compound  case  theory  remark  result
amorphous HfO2 with 6.7 OH per nm²  reaction [C6H6O3P]* + HfCl4 → Cl* + [C6H6O3P]HfCl3* at a full inhibitor layer of phenylphosphonic acid (bound by PhPO3H2 + OH* → PC6H5O3* + H* + H2O; 3.3 per nm²), 1.19 nm² cell, gas at 10 Pa  transition-state theory on HSE06-D3(BJ)//r2SCAN+rVV10  not checked against measurements; from a constrained structure, not a true saddle; in the adsorbed product the ligand only bridges to the surface; one patch of a glass that a learned potential made; the product can fall back, so it assumes a further step that takes 1 s; the top may be a constrained point on the way into the layer; the top of the way in, as none of the reaction's own was located; with estimated vibrations  log10 of the net rate per site in s⁻¹, ignoring competing reactions (150 °C) 2.3; log10 of the net rate per site in s⁻¹, ignoring competing reactions (250 °C) -0.8; log10 of the net rate per site in s⁻¹, ignoring competing reactions (350 °C) -3.0
clean Ru(0001) surface  reaction Hf(NMe2)4 → Hf(NMe2)3* + NMe2* (Hf(NMe2)4 = tetrakis(dimethylamido)hafnium) at a full inhibitor layer of butyltrihydroxysilane (bound by Si(nBu)(OH)3 → SiC4H11O3* + ½ H2; 5.1 per nm²), 1.57 nm² supercell, gas pressure 10 Pa  transition-state theory on optB88-vdW//r2SCAN+rVV10  not checked against measurements; a surface atom is drawn up, over an unknown barrier; from a constrained structure, not a true saddle; includes a rearrangement of the surface; its electronic state is in doubt; the final products' energy is unknown; the inhibitors move aside, over an unknown barrier; with estimated vibrations  log10 of the net rate per site in s⁻¹, ignoring competing reactions (150 °C) -74.2; log10 of the net rate per site in s⁻¹, ignoring competing reactions (250 °C) -61.3; log10 of the net rate per site in s⁻¹, ignoring competing reactions (350 °C) -52.5
clean W(110) surface  reaction HfCp2Cl2 → Hf(C5H5)2Cl* + Cl* (HfCp2Cl2 = dichlorobis(cyclopentadienyl)hafnium) at a full inhibitor layer of butanethiol (bound by BuSH → C4H9S* + ½ H2; 6.1 per nm²), 1.48 nm² supercell, gas pressure 10 Pa  transition-state theory on r2SCAN+rVV10  not checked against measurements; a structure isn't fully relaxed; a surface atom is drawn up, over an unknown barrier; from a constrained structure, not a true saddle; its electronic state is in doubt; with estimated vibrations  log10 of the prefactor of the reaction from the adsorbed state in s⁻¹ (250 °C) 12.0; log10 of the rate constant of the reaction from the adsorbed state in s⁻¹ (250 °C) -59.7
TiN(100) (clean surface)  reaction Co(CO)3(NO) → O* + C3CoNO3* at a full inhibitor layer of aniline (bound by aniline → C6H6N* + ½ H2; 4.5 per nm²), less one molecule per cell,, 1.78 nm² periodic slab model  optB88-vdW//r2SCAN+rVV10  not checked against measurements; the top may be a constrained point on the way into the layer  transition-state energy (relative to the separated reactants) -0.46 eV; shift of the transition-state energy by the inhibitor (inhibited less uninhibited surface, each at its best site) 1.19 eV